DFT results

Neutral antisite Se on the S sublattice in ordered CdS0.5Se0.5 in P-4m2 (32-atom supercell at +1.5% (001) epitaxial strain) was studied in GGA-PBEsol, where its mean outward displacement of first-shell atoms from the defect site equals 0.088 Å and its maximum change in position of a host atom equals 0.088 Å.
A neutral Ga-on-Al antisite in Ga3AlO6 in R3 (40-atom cell) was studied in r²SCAN, where its mean outward displacement of first-shell atoms from the defect site equals 0.051 Å and its maximum change in position of a host atom equals 0.064 Å.
Within r²SCAN, a neutral Ti vacancy (site 1 of 3) in NbRu6Ti5 in I4/mmm (24-atom simulation cell) is found to have a mean outward displacement of first-shell atoms from the defect site of 0.015 Å and a maximum change in position of a host atom of 0.117 Å.
Within GGA-PBEsol, a neutral Fe vacancy in B2FeNi in P21/m (32-atom simulation cell) is found to have a mean outward displacement of first-shell atoms from the defect site of 0.008 Å and a maximum change in position of a host atom of 0.067 Å.